First-principles data

polar orthorhombic (Pca21) ZrO2 with Sr on 3.12% of the cation sites and compensating vacancies on 1.56% of the O sites, (111) film, εxx = εyy = +2%, single SQS cell (Zr31SrO63) | r2SCAN+rVV10 | mean Bader net atomic charge on strontium: 1.59 e | mean Bader net atomic charge on zirconium: 2.69 e | mean Bader net atomic charge on oxygen: -1.35 e